First-principles data

α-cristobalite SiO2(101) with a single-silanol density of 4.9 nm⁻², band of the Hf-O stretch of OH bonded to Hf (one mode per cell) at the reacting site after the step O-Hf(NEtMe)(OH)2* + H2O → O-Hf(OH)3* + HNEtMe (earlier: Hf(NEtMe)4 binds at O-H and loses NEtMe as HNEtMe, then H2O replaces the grafted group's NEtMe with OH, releasing HNEtMe (twice)), 1.6 nm² cell; r²SCAN+rVV10 (remark: such values missed their lab check in r2SCAN+rVV10; the product may have lower forms); ν̃_harm: 698 cm⁻¹; harmonic wavenumber after deuteration (H → D): 678 cm⁻¹